Calculated properties

At the r2SCAN+SOC level, electrons in La2Bi2Ti3O12 [Fmm2] shows a S (600 K, doping 1e+18 cm⁻³) of -524 μV/K, a S (600 K, doping 1e+19 cm⁻³) of -326 μV/K, a S (600 K, doping 1e+20 cm⁻³) of -136 μV/K and a S (600 K, doping 1e+21 cm⁻³) of -63 μV/K.
At the HSE06+SOC level, holes in BiSe2 [C2/m] shows a S (600 K, doping 1e+18 cm⁻³) of 391 μV/K, a S (600 K, doping 1e+19 cm⁻³) of 436 μV/K, a S (600 K, doping 1e+20 cm⁻³) of 252 μV/K and a S (600 K, doping 1e+21 cm⁻³) of 92 μV/K.
At the r2SCAN+SOC level, CB electrons in RhSbAs [P2$_{1}$/c] (remark: The undoped crystal's own electrons and holes change the coefficient by 10 μV/K or more up to 10¹⁹ per cm³ at 600 K and up to 10²⁰ at 900 K, and the second set's often at heavier doping and lower temperature too. Those values, of which some even have their sign reversed, hang on the gap, and on giving electrons and holes the same relaxation time. r2SCAN usually makes a gap too narrow. HSE06 gives these bands a gap of 0.59 eV) shows a S (600 K, doping 1e+18 cm⁻³) of -50 μV/K, a S (600 K, doping 1e+19 cm⁻³) of -362 μV/K, a S (600 K, doping 1e+20 cm⁻³) of -243 μV/K and a S (600 K, doping 1e+21 cm⁻³) of -117 μV/K.
At the r2SCAN+SOC level, CB electrons in CuSn$_{2}$As$_{3}$ [Cc] (remark: The undoped crystal's own electrons and holes change the coefficient by 10 μV/K or more up to 10¹⁹ per cm³ at 300 K, up to 10²⁰ at 600 K and up to 10²⁰ at 900 K, and the second set's often at heavier doping and lower temperature too. Those values hang on the overlap, and on giving electrons and holes the same relaxation time. r2SCAN can close a real gap) shows a S (600 K, doping 1e+18 cm⁻³) of -70 μV/K, a S (600 K, doping 1e+19 cm⁻³) of -90 μV/K, a S (600 K, doping 1e+20 cm⁻³) of -137 μV/K and a S (600 K, doping 1e+21 cm⁻³) of -48 μV/K.
According to HSE06+SOC, holes in the valence band of BaPd$_{2}$P$_{4}$ [I4/mmm] has a S (600 K, doping 1e+18 cm⁻³) of 37 μV/K, a S (600 K, doping 1e+19 cm⁻³) of 38 μV/K, a S (600 K, doping 1e+20 cm⁻³) of 38 μV/K and a S (600 K, doping 1e+21 cm⁻³) of 33 μV/K.
According to r2SCAN+SOC, holes in the valence band of Ba$_{3}$CdTa$_{2}$O$_{9}$ (barium cadmium tantalate) [P$\bar{3}$m1] has a S (600 K, doping 1e+18 cm⁻³) of 822 μV/K, a S (600 K, doping 1e+19 cm⁻³) of 624 μV/K, a S (600 K, doping 1e+20 cm⁻³) of 426 μV/K and a S (600 K, doping 1e+21 cm⁻³) of 235 μV/K.
According to r2SCAN+SOC, holes in YAgP2S6 [P-31c] has a S (600 K, doping 1e+18 cm⁻³) of 784 μV/K, a S (600 K, doping 1e+19 cm⁻³) of 586 μV/K, a S (600 K, doping 1e+20 cm⁻³) of 388 μV/K and a S (600 K, doping 1e+21 cm⁻³) of 193 μV/K.
At the HSE06+SOC level, holes in the valence band of langasite-type La$_{3}$Zn$_{3}$Ge$_{2}$SbO$_{14}$ (remark: The holes are so heavy that they may hop rather than move in bands, which the calculation assumes) shows a S (600 K, doping 1e+18 cm⁻³) of 820 μV/K, a S (600 K, doping 1e+19 cm⁻³) of 622 μV/K, a S (600 K, doping 1e+20 cm⁻³) of 423 μV/K and a S (600 K, doping 1e+21 cm⁻³) of 223 μV/K.
According to HSE06+SOC, holes in MgCd2Se2S [Cmc21] has a S (600 K, doping 1e+18 cm⁻³) of 651 μV/K, a S (600 K, doping 1e+19 cm⁻³) of 453 μV/K, a S (600 K, doping 1e+20 cm⁻³) of 261 μV/K and a S (600 K, doping 1e+21 cm⁻³) of 104 μV/K.
At the HSE06+SOC level, holes in Ba3SrNb2O9 [P-3m1] shows a S (600 K, doping 1e+18 cm⁻³) of 834 μV/K, a S (600 K, doping 1e+19 cm⁻³) of 635 μV/K, a S (600 K, doping 1e+20 cm⁻³) of 437 μV/K and a S (600 K, doping 1e+21 cm⁻³) of 240 μV/K.
According to r2SCAN+SOC, CB electrons in RhPSe [P2$_{1}$3] (remark: The undoped crystal's own electrons and holes change the coefficient by 10 μV/K or more up to 10¹⁸ per cm³ at 900 K, and the second set's often at heavier doping and lower temperature too. Those values hang on the gap, and on giving electrons and holes the same relaxation time. r2SCAN usually makes a gap too narrow. HSE06 gives these bands a gap of 1.79 eV) has a S (600 K, doping 1e+18 cm⁻³) of -813 μV/K, a S (600 K, doping 1e+19 cm⁻³) of -615 μV/K, a S (600 K, doping 1e+20 cm⁻³) of -417 μV/K and a S (600 K, doping 1e+21 cm⁻³) of -224 μV/K.
At the HSE06+SOC level, electrons in ScSbTe3 [Pnma] shows a S (600 K, doping 1e+18 cm⁻³) of -579 μV/K, a S (600 K, doping 1e+19 cm⁻³) of -381 μV/K, a S (600 K, doping 1e+20 cm⁻³) of -186 μV/K and a S (600 K, doping 1e+21 cm⁻³) of -27 μV/K.
At the r2SCAN+SOC level, CB electrons in ScPtP [Pnma] (remark: The undoped crystal's own electrons and holes change the coefficient by 10 μV/K or more up to 10²⁰ per cm³ at 300 K, up to 10²⁰ at 600 K and up to 10²¹ at 900 K, and the second set's often at heavier doping and lower temperature too. Those values hang on the overlap, and on giving electrons and holes the same relaxation time. r2SCAN can close a real gap. HSE06 gives these bands no gap) shows a S (600 K, doping 1e+18 cm⁻³) of -10 μV/K, a S (600 K, doping 1e+19 cm⁻³) of -12 μV/K, a S (600 K, doping 1e+20 cm⁻³) of -24 μV/K and a S (600 K, doping 1e+21 cm⁻³) of -51 μV/K.
At the HSE06+SOC level, holes in the valence band of Sr$_{2}$LaTa$_{3}$O$_{11}$ [Immm] shows a S (600 K, doping 1e+18 cm⁻³) of 722 μV/K, a S (600 K, doping 1e+19 cm⁻³) of 524 μV/K, a S (600 K, doping 1e+20 cm⁻³) of 327 μV/K and a S (600 K, doping 1e+21 cm⁻³) of 149 μV/K.
According to HSE06+SOC, holes in the valence band of LaAlWO$_{6}$ [P312] has a S (600 K, doping 1e+18 cm⁻³) of 812 μV/K, a S (600 K, doping 1e+19 cm⁻³) of 614 μV/K, a S (600 K, doping 1e+20 cm⁻³) of 416 μV/K and a S (600 K, doping 1e+21 cm⁻³) of 227 μV/K.
At the HSE06+SOC level, holes in the valence band of MgC$_{2}$S$_{2}$O$_{6}$F$_{6}$ (Mg(OTf)2) [R$\bar{3}$] (remark: The holes are so heavy that they may hop rather than move in bands, which the calculation assumes) shows a S (600 K, doping 1e+18 cm⁻³) of 885 μV/K, a S (600 K, doping 1e+19 cm⁻³) of 686 μV/K, a S (600 K, doping 1e+20 cm⁻³) of 488 μV/K and a S (600 K, doping 1e+21 cm⁻³) of 287 μV/K.
According to r2SCAN+SOC, CB electrons in anti-NiAs-type niobium(III) nitride (remark: The undoped crystal's own electrons and holes change the coefficient by 10 μV/K or more up to 10²¹ per cm³ at 300 K, up to 10²¹ at 600 K and up to 10²¹ at 900 K, and the second set's often at heavier doping and lower temperature too. Those values, of which some even have their sign reversed, hang on the overlap, and on giving electrons and holes the same relaxation time. r2SCAN can close a real gap. HSE06 gives these bands no gap) has a S (600 K, doping 1e+18 cm⁻³) of 12 μV/K, a S (600 K, doping 1e+19 cm⁻³) of 12 μV/K, a S (600 K, doping 1e+20 cm⁻³) of 12 μV/K and a S (600 K, doping 1e+21 cm⁻³) of 10 μV/K.
At the r2SCAN+SOC level, holes in the valence band of ZnScF$_{5}$ [C2/c] shows a S (600 K, doping 1e+18 cm⁻³) of 758 μV/K, a S (600 K, doping 1e+19 cm⁻³) of 560 μV/K, a S (600 K, doping 1e+20 cm⁻³) of 362 μV/K and a S (600 K, doping 1e+21 cm⁻³) of 173 μV/K.
At the HSE06+SOC level, holes in KLiYF5 [P21/c] (remark: The holes are so heavy that they may hop rather than move in bands, which the calculation assumes) shows a S (600 K, doping 1e+18 cm⁻³) of 827 μV/K, a S (600 K, doping 1e+19 cm⁻³) of 628 μV/K, a S (600 K, doping 1e+20 cm⁻³) of 430 μV/K and a S (600 K, doping 1e+21 cm⁻³) of 230 μV/K.
According to HSE06+SOC, electrons in P4ON6 [Pnnm] has a S (600 K, doping 1e+18 cm⁻³) of -641 μV/K, a S (600 K, doping 1e+19 cm⁻³) of -443 μV/K, a S (600 K, doping 1e+20 cm⁻³) of -248 μV/K and a S (600 K, doping 1e+21 cm⁻³) of -84 μV/K.
According to r2SCAN+U+SOC, holes in Ca2W3O8 [Cm] has a S (600 K, doping 1e+18 cm⁻³) of 761 μV/K, a S (600 K, doping 1e+19 cm⁻³) of 562 μV/K, a S (600 K, doping 1e+20 cm⁻³) of 364 μV/K and a S (600 K, doping 1e+21 cm⁻³) of 164 μV/K.
At the r2SCAN+SOC level, CB electrons in Ca$_{6}$Se$_{5}$S [C2/m] shows a S (600 K, doping 1e+18 cm⁻³) of -587 μV/K, a S (600 K, doping 1e+19 cm⁻³) of -389 μV/K, a S (600 K, doping 1e+20 cm⁻³) of -200 μV/K and a S (600 K, doping 1e+21 cm⁻³) of -57 μV/K.
At the HSE06+SOC level, CB electrons in Sc$_{2}$WO$_{6}$ [P321] shows a S (600 K, doping 1e+18 cm⁻³) of -662 μV/K, a S (600 K, doping 1e+19 cm⁻³) of -464 μV/K, a S (600 K, doping 1e+20 cm⁻³) of -268 μV/K and a S (600 K, doping 1e+21 cm⁻³) of -91 μV/K.
At the HSE06+SOC level, holes in the valence band of RbLiMoO$_{4}$ (lithium rubidium molybdate) [Cc] (remark: The holes are so heavy that they may hop rather than move in bands, which the calculation assumes) shows a S (600 K, doping 1e+18 cm⁻³) of 821 μV/K, a S (600 K, doping 1e+19 cm⁻³) of 623 μV/K, a S (600 K, doping 1e+20 cm⁻³) of 424 μV/K and a S (600 K, doping 1e+21 cm⁻³) of 228 μV/K.